Simulation summary

Within r2SCAN meta-GGA, dissolved Au in TaN (P6̄2m, No. 189) (Δμ_i ≤ 0 and vacancy E_f ≥ 0 as the only bounds on the rich limits, no limits from other compounds) (remark: this method missed its lab check; may not be converged with the cell's size; this route is in doubt) is found to have a Q (V_Ta mechanism, equilibrium, Ta-rich, from the most stable site) of 6.63 eV and an equilibrium activation energy for diffusion by the Ta vacancy mechanism, relative to its most stable site (N-rich limit) of 3.93 eV. Dissolved Zr in Ta₂N (P3̄1m, No. 162) (Δμ_i ≤ 0 and vacancy E_f ≥ 0 as the only bounds on the rich limits, no limits from other compounds) was studied in optB86b-vdW on r2SCAN geometries (remark: the same calculation in r2SCAN missed its lab check), where its Q (V_Ta mechanism, equilibrium, Ta-rich, from the most stable site) equals 6.18 eV and its equilibrium activation energy for diffusion by the Ta vacancy mechanism, relative to its most stable site (N-rich limit) equals 4.63 eV. Dissolved Fe in TaC (Fm3̄m, No. 225) (Δμ_i ≤ 0 and vacancy E_f ≥ 0 as the only bounds on the rich limits, no limits from other compounds) was studied in RPBE on r2SCAN geometries (remark: the same calculation in r2SCAN missed its lab check), where its Q (V_Ta mechanism, equilibrium, Ta-rich, from the most stable site) equals 6.69 eV, its equilibrium activation energy for diffusion by the C vacancy mechanism, relative to its most stable site (Ta-rich limit) equals 3.59 eV, its equilibrium activation energy for diffusion by the Ta vacancy mechanism, relative to its most stable site (C-rich limit) equals 6.27 eV and its Q (V_C mechanism, equilibrium, C-rich, from the most stable site) equals 4.83 eV. Dissolved Au in Ta₂C (P3̄m1, No. 164) (Δμ_i ≤ 0 and vacancy E_f ≥ 0 as the only bounds on the rich limits, no limits from other compounds) was studied in optB86b-vdW on r2SCAN geometries (remark: the same calculation in r2SCAN missed its lab check), where its Q (V_Ta mechanism, equilibrium, Ta-rich, from the most stable site) equals 7.41 eV and its equilibrium activation energy for diffusion by the Ta vacancy mechanism, relative to its most stable site (C-rich limit) equals 6.41 eV.